Simulation summary

When Y3CoRu2 [P4/mmm, No. 123] is calculated with r2SCAN meta-GGA, the plasma frequency is 4.15 eV, the root mean square (RMS) electron velocity on the Fermi surface is 5.17 ×10⁵ m/s, the figure of merit ρ0λ is 16.2 ×10⁻¹⁶ Ω m², the minimum plasma energy ħω_p is 1.81 eV, the largest intraband plasma frequency is 4.92 eV and the ρλ product along the best axis is 12.0 ×10⁻¹⁶ Ω m².
When Ba3Pd3Pt [C2/m, No. 12] is calculated with r2SCAN meta-GGA, the plasma frequency is 1.97 eV, the root mean square (RMS) electron velocity on the Fermi surface is 3.41 ×10⁵ m/s, the figure of merit ρ0λ is 46.2 ×10⁻¹⁶ Ω m², the minimum plasma energy ħω_p is 1.62 eV, the largest intraband plasma frequency is 2.48 eV and the ρλ product along the best axis is 30.7 ×10⁻¹⁶ Ω m².
We ran r²SCAN+rVV10 on TiTeSe [C2/m] and found that its plasma frequency is 1.83 eV, its root mean square (RMS) electron velocity on the Fermi surface is 3.53 ×10⁵ m/s, its figure of merit ρ0λ is 57.3 ×10⁻¹⁶ Ω m², its minimum plasma energy ħω_p is 0.75 eV, its largest intraband plasma frequency is 2.23 eV and its ρλ product along the best axis is 40.1 ×10⁻¹⁶ Ω m².
When Ba2Sr4As3F2 [I4/mmm] is calculated with r²SCAN+rVV10, the plasma frequency is 1.92 eV, the root mean square (RMS) electron velocity on the Fermi surface is 4.11 ×10⁵ m/s, the figure of merit ρ0λ is 55.8 ×10⁻¹⁶ Ω m², the minimum plasma energy ħω_p is 0.32 eV, the largest intraband plasma frequency is 2.34 eV and the ρλ product along the best axis is 37.6 ×10⁻¹⁶ Ω m².
When Mg8AgAl2 [Immm, No. 71] is calculated with r2SCAN meta-GGA, the plasma frequency is 5.41 eV, the root mean square (RMS) electron velocity on the Fermi surface is 8.41 ×10⁵ m/s, the figure of merit ρ0λ is 15.0 ×10⁻¹⁶ Ω m², the minimum plasma energy ħω_p is 5.10 eV, the largest intraband plasma frequency is 5.82 eV and the ρλ product along the best axis is 13.2 ×10⁻¹⁶ Ω m².
When PdAu4Sn [C2/m] is calculated with r2SCAN meta-GGA, the plasma frequency is 5.84 eV, the root mean square (RMS) electron velocity on the Fermi surface is 8.49 ×10⁵ m/s, the figure of merit ρ0λ is 12.7 ×10⁻¹⁶ Ω m², the minimum plasma energy ħω_p is 5.32 eV, the largest intraband plasma frequency is 6.15 eV and the ρλ product along the best axis is 11.6 ×10⁻¹⁶ Ω m².
When TmFe4Ge2 [P4_2/mnm, No. 136] is calculated with r2SCAN meta-GGA, the plasma frequency is 3.36 eV, the root mean square (RMS) electron velocity on the Fermi surface is 3.64 ×10⁵ m/s, the figure of merit ρ0λ is 18.9 ×10⁻¹⁶ Ω m², the minimum plasma energy ħω_p is 3.11 eV, the largest intraband plasma frequency is 3.81 eV and the ρλ product along the best axis is 16.1 ×10⁻¹⁶ Ω m².
When ZrIrSn [P-62c, No. 190] is calculated with r2SCAN meta-GGA, the plasma frequency is 1.78 eV, the root mean square (RMS) electron velocity on the Fermi surface is 2.31 ×10⁵ m/s, the figure of merit ρ0λ is 38.5 ×10⁻¹⁶ Ω m², the minimum plasma energy ħω_p is 1.11 eV, the largest intraband plasma frequency is 2.66 eV and the ρλ product along the best axis is 18.7 ×10⁻¹⁶ Ω m².
When SrIrSb [Pnma] is calculated with r2SCAN meta-GGA, the plasma frequency is 3.46 eV, the root mean square (RMS) electron velocity on the Fermi surface is 4.47 ×10⁵ m/s, the figure of merit ρ0λ is 19.5 ×10⁻¹⁶ Ω m², the minimum plasma energy ħω_p is 2.84 eV, the largest intraband plasma frequency is 4.19 eV and the ρλ product along the best axis is 14.3 ×10⁻¹⁶ Ω m².
When Zr4PdSi [P4/mcc] is calculated with r2SCAN meta-GGA, the plasma frequency is 2.47 eV, the root mean square (RMS) electron velocity on the Fermi surface is 2.65 ×10⁵ m/s, the figure of merit ρ0λ is 23.3 ×10⁻¹⁶ Ω m², the minimum plasma energy ħω_p is 2.03 eV, the largest intraband plasma frequency is 3.18 eV and the ρλ product along the best axis is 16.0 ×10⁻¹⁶ Ω m².
When Nb4NiAs [P4/mcc, No. 124] is calculated with r2SCAN meta-GGA, the plasma frequency is 2.49 eV, the root mean square (RMS) electron velocity on the Fermi surface is 2.29 ×10⁵ m/s, the figure of merit ρ0λ is 19.7 ×10⁻¹⁶ Ω m², the minimum plasma energy ħω_p is 1.94 eV, the largest intraband plasma frequency is 3.31 eV and the ρλ product along the best axis is 11.8 ×10⁻¹⁶ Ω m².
We ran r2SCAN meta-GGA on Sr3In2Si4 [C2/m, No. 12] and found that its plasma frequency is 1.71 eV, its root mean square (RMS) electron velocity on the Fermi surface is 4.41 ×10⁵ m/s, its figure of merit ρ0λ is 79.0 ×10⁻¹⁶ Ω m², its minimum plasma energy ħω_p is 1.12 eV, its largest intraband plasma frequency is 2.01 eV and its ρλ product along the best axis is 58.8 ×10⁻¹⁶ Ω m².
We ran r²SCAN+U on AgMn3(BO3)4 [R32, No. 155] and found that its plasma frequency is 0.99 eV, its root mean square (RMS) electron velocity on the Fermi surface is 1.89 ×10⁵ m/s, its figure of merit ρ0λ is 98.5 ×10⁻¹⁶ Ω m², its minimum plasma energy ħω_p is 0.83 eV, its largest intraband plasma frequency is 1.25 eV and its ρλ product along the best axis is 60.9 ×10⁻¹⁶ Ω m².
When LaIn2 [P6/mmm] is calculated with r2SCAN meta-GGA, the plasma frequency is 4.18 eV, the root mean square (RMS) electron velocity on the Fermi surface is 5.97 ×10⁵ m/s, the figure of merit ρ0λ is 18.0 ×10⁻¹⁶ Ω m², the minimum plasma energy ħω_p is 3.86 eV, the largest intraband plasma frequency is 4.76 eV and the ρλ product along the best axis is 14.2 ×10⁻¹⁶ Ω m².
We ran r2SCAN meta-GGA on Y5Pt2Bi [I4/mcm] and found that its plasma frequency is 1.89 eV, its root mean square (RMS) electron velocity on the Fermi surface is 2.16 ×10⁵ m/s, its figure of merit ρ0λ is 32.6 ×10⁻¹⁶ Ω m², its minimum plasma energy ħω_p is 1.83 eV, its largest intraband plasma frequency is 2.00 eV and its ρλ product along the best axis is 31.1 ×10⁻¹⁶ Ω m².
When CaMn3Ga4O12 [Im-3, No. 204] is calculated with r²SCAN+U, the plasma frequency is 1.26 eV, the root mean square (RMS) electron velocity on the Fermi surface is 1.38 ×10⁵ m/s, the figure of merit ρ0λ is 45.0 ×10⁻¹⁶ Ω m² and the transport spin polarisation is 100 %.
When HfNb2Pd9 [I4/mmm, No. 139] is calculated with r2SCAN meta-GGA, the plasma frequency is 4.07 eV, the root mean square (RMS) electron velocity on the Fermi surface is 5.26 ×10⁵ m/s, the figure of merit ρ0λ is 16.8 ×10⁻¹⁶ Ω m², the minimum plasma energy ħω_p is 2.68 eV, the largest intraband plasma frequency is 4.61 eV and the ρλ product along the best axis is 13.0 ×10⁻¹⁶ Ω m².
We ran r2SCAN meta-GGA on TiCu6Zn6 [Immm, No. 71] and found that its plasma frequency is 3.49 eV, its root mean square (RMS) electron velocity on the Fermi surface is 3.98 ×10⁵ m/s, its figure of merit ρ0λ is 17.8 ×10⁻¹⁶ Ω m², its minimum plasma energy ħω_p is 3.13 eV, its largest intraband plasma frequency is 3.85 eV and its ρλ product along the best axis is 15.5 ×10⁻¹⁶ Ω m².
We ran r2SCAN meta-GGA on Fe2Ni5Ga [Fmmm, No. 69] and found that its plasma frequency is 5.36 eV, its root mean square (RMS) electron velocity on the Fermi surface is 4.59 ×10⁵ m/s, its figure of merit ρ0λ is 9.85 ×10⁻¹⁶ Ω m², its minimum plasma energy ħω_p is 4.87 eV, its largest intraband plasma frequency is 5.74 eV and its ρλ product along the best axis is 8.24 ×10⁻¹⁶ Ω m².
When Ti8PdCu3 [P4/mmm, No. 123] is calculated with r2SCAN meta-GGA, the plasma frequency is 3.00 eV, the root mean square (RMS) electron velocity on the Fermi surface is 3.57 ×10⁵ m/s, the figure of merit ρ0λ is 20.6 ×10⁻¹⁶ Ω m², the minimum plasma energy ħω_p is 1.93 eV, the largest intraband plasma frequency is 3.41 eV and the ρλ product along the best axis is 15.8 ×10⁻¹⁶ Ω m².
When UZrSe4 [C2/m] is calculated with r²SCAN+rVV10, the plasma frequency is 1.31 eV, the root mean square (RMS) electron velocity on the Fermi surface is 2.27 ×10⁵ m/s, the figure of merit ρ0λ is 73.6 ×10⁻¹⁶ Ω m², the minimum plasma energy ħω_p is 0.22 eV, the largest intraband plasma frequency is 1.76 eV and the ρλ product along the best axis is 45.3 ×10⁻¹⁶ Ω m².
When La3Cu2Zn3 [Cmcm, No. 63] is calculated with r2SCAN meta-GGA, the plasma frequency is 2.92 eV, the root mean square (RMS) electron velocity on the Fermi surface is 3.25 ×10⁵ m/s, the figure of merit ρ0λ is 20.1 ×10⁻¹⁶ Ω m², the minimum plasma energy ħω_p is 2.32 eV, the largest intraband plasma frequency is 3.21 eV and the ρλ product along the best axis is 16.6 ×10⁻¹⁶ Ω m².
We ran r2SCAN meta-GGA on Y2Pd2Zn15 [R-3m, No. 166] and found that its plasma frequency is 4.35 eV, its root mean square (RMS) electron velocity on the Fermi surface is 5.75 ×10⁵ m/s, its figure of merit ρ0λ is 16.1 ×10⁻¹⁶ Ω m², its minimum plasma energy ħω_p is 3.85 eV, its largest intraband plasma frequency is 5.22 eV and its ρλ product along the best axis is 11.6 ×10⁻¹⁶ Ω m².
When CrTeSe [P2_1/m, No. 11] is calculated with r²SCAN+rVV10, the plasma frequency is 3.41 eV, the root mean square (RMS) electron velocity on the Fermi surface is 4.98 ×10⁵ m/s, the figure of merit ρ0λ is 22.4 ×10⁻¹⁶ Ω m², the minimum plasma energy ħω_p is 2.61 eV, the largest intraband plasma frequency is 4.40 eV and the ρλ product along the best axis is 13.7 ×10⁻¹⁶ Ω m².